Simulation summary

K2ClBr (space group P4/mmm), (110) surface, 9.8 Å film
functional: PET-OMat-S (machine-learned potential)
surface energy: 0.10 J/m2

titanium dioxide(B) (space group C2/m, #12), (1 0 0) face, film 11.6 angstroms in thickness
functional: LAK
remark: doubtful: it includes the strain energy of another functional's geometry
surface energy: 1.62 J/m2
measured: TiO2 (rutile, P42/mnm): mean surface energy = 2.2 J/m² (anhydrous surface)

(0 1 0)-oriented As4NbTa surface (space group Cm, #8), film 10.1 angstroms in thickness
functional: PBEsol
surface energy: 1.82 J/m2

Zr2Fe (space group I4/mcm), (101) surface, 6.3 Å film
functional: LDA
remark: doubtful: it includes the strain energy of another functional's geometry
surface energy: 2.14 J/m2